Simulation summary

With PBEsol + Boltzmann transport with a constant mean free path, we obtain for LaPt5 in P6/mmm (r2SCAN structure) (remark: the same calculation in r2SCAN missed its lab check; so anisotropic that a polycrystal's value can lie far from the mean) a Hall carrier concentration n_H at 295 K (from the magnitude of the mean R_H) of 5.45 ×10²² cm⁻³ and a Hall mobility per nanometre of carrier mean free path (T = 295 K) of 1.09 cm² V⁻¹ s⁻¹.